AlMoCo2 (Cmmm); AM05; density of states N(E) averaged over approximately EF ± 0.2 eV 0.799 states/eV per atom; average vF 2.742 10⁵ m/s
Cs2Mg3N2S (P6/mmm); PET-OMat-S (machine-learned potential); formation energy per atom -0.29 eV atom⁻¹